Computed values

a-SiO2 (4.1 OH/nm²), reaction O-H* + Ru(acac)2(CO)2 → O-Ru(acac)(CO)2* + Hacac (Ru(acac)2(CO)2 = bis(acetylacetonato)dicarbonylruthenium) at a full inhibitor layer of acetic acid (bound by AcOH + OH* → C2H3O2* + H2O; 3.4 per nm²), A = 1.45 nm², P = 10 Pa | transition-state theory on r2SCAN+rVV10 (remark: not checked against measurements; crowded by its periodic images; from a constrained structure, not a true saddle; one patch of a glass that a learned potential made; other bonds change too; the slab has a lower form; with estimated vibrations) | base-10 logarithm of the Arrhenius A factor for reaction from the adsorbed precursor state in s⁻¹ at 250 °C: 10.7 | base-10 logarithm of the unimolecular rate constant from the adsorbed state in s⁻¹ at 250 °C: -10.5
a-Al2O3 (7.2 OH/nm²), reaction Mo(CO)6 → Mo(CO)5* + CO at a full inhibitor layer of isopropanol (bound by iPrOH + OH* → C3H7O* + H2O; 3.6 per nm²), less one molecule per cell,, A = 1.11 nm², P = 10 Pa | transition-state theory on r2SCAN+rVV10 (remark: not checked against measurements; one patch of a glass that a learned potential made; the slab has a lower form; with estimated vibrations) | base-10 logarithm of the Arrhenius A factor for reaction from the adsorbed precursor state in s⁻¹ at 250 °C: 12.5 | base-10 logarithm of the unimolecular rate constant from the adsorbed state in s⁻¹ at 250 °C: -3.2
bare Ru(0001) slab, reaction SiH3(NiPr2) → SiH3* + NiPr2* (SiH3(NiPr2) = (diisopropylamino)silane) at a full inhibitor layer of butanethiol (bound by BuSH → C4H9S* + ½ H2; 5.7 per nm²), A = 1.57 nm², P = 10 Pa | transition-state theory on r2SCAN+rVV10 (remark: not checked against measurements; from a constrained structure, not a true saddle; the inhibitors move aside, over an unknown barrier; with estimated vibrations) | base-10 logarithm of the Arrhenius A factor for reaction from the adsorbed precursor state in s⁻¹ at 250 °C: 12.7 | base-10 logarithm of the unimolecular rate constant from the adsorbed state in s⁻¹ at 250 °C: -40.1
amorphous Si3N4 with 4.3×10¹⁴ cm⁻² NH2 and 4.3×10¹⁴ cm⁻² NH, reaction [C11H19O2]* + HfCp(NMe2)3 → NMe2* + [C11H19O2]Hf(C5H5)(NMe2)2 (HfCp(NMe2)3 = (cyclopentadienyl)tris(dimethylamido)hafnium) at a full inhibitor layer of 2,2,6,6-tetramethyl-3,5-heptanedione (enol) (bound by Hthd + NH2* → C11H19O2* + NH3; 1.7 per nm²), less one molecule per cell,, A = 1.16 nm², P = 10 Pa | transition-state theory on r2SCAN+rVV10 (remark: not checked against measurements; from a constrained structure, not a true saddle; its edge-sharing tetrahedra may be unusually reactive; one patch of a glass that a learned potential made; the reference layer relaxed to a lower form; the slab has a lower form; with estimated vibrations) | base-10 logarithm of the Arrhenius A factor for reaction from the adsorbed precursor state in s⁻¹ at 250 °C: 10.4 | base-10 logarithm of the unimolecular rate constant from the adsorbed state in s⁻¹ at 250 °C: -41.3
bare W(110) slab, reaction SiMe(NMe2)3 → C7H20N3Si* + H* (by C-H scission; SiMe(NMe2)3 = tris(dimethylamino)(methyl)silane), A = 1.13 nm², P = 10 Pa | transition-state theory on r2SCAN+rVV10 (remark: this method missed its lab check on sticking probabilities; a lower path may exist; with estimated vibrations) | base-10 logarithm of the Arrhenius A factor for reaction from the adsorbed precursor state in s⁻¹ at 250 °C: 12.4 | base-10 logarithm of the unimolecular rate constant from the adsorbed state in s⁻¹ at 250 °C: 9.2
bare Cu(111) slab, reaction Ru(tmm)(CO)3 → Ru(CO)3* + tmm* (Ru(tmm)(CO)3 = tricarbonyl(trimethylenemethane)ruthenium) at a full inhibitor layer of CF3COOH (bound by CF3COOH → C2O2F3* + ½ H2; 6.1 per nm²), A = 1.48 nm², P = 10 Pa | transition-state theory on r2SCAN+rVV10 (remark: not checked against measurements; a surface atom is drawn up, over an unknown barrier; from a constrained structure, not a true saddle; with estimated vibrations) | base-10 logarithm of the Arrhenius A factor for reaction from the adsorbed precursor state in s⁻¹ at 250 °C: 13.3 | base-10 logarithm of the unimolecular rate constant from the adsorbed state in s⁻¹ at 250 °C: -22.4